Calculated properties

Boltzmann equation in PET-MAD, on a structure that the potential relaxed and DFT didn't gives BaNiO3 (space group P63/mmc) (temperature: 300) a mean lattice thermal conductivity at 300 K by the Boltzmann equation in a learned potential of 17.21 W/(m K), a lattice thermal conductivity in its best direction at 300 K by the Boltzmann equation in a learned potential of 45.36 W/(m K), a lattice thermal conductivity in its worst direction at 300 K by the Boltzmann equation in a learned potential of 3.14 W/(m K), a ratio of the best direction's lattice thermal conductivity to the worst's at 300 K by the Boltzmann equation in a learned potential of 14.47, a mean lattice thermal conductivity with one isotope of each element at 300 K by the Boltzmann equation in a learned potential of 18.34 W/(m K) and a mean width of the phonons, as a share of their frequency, at 300 K by the Boltzmann equation in a learned potential of 1.37 %.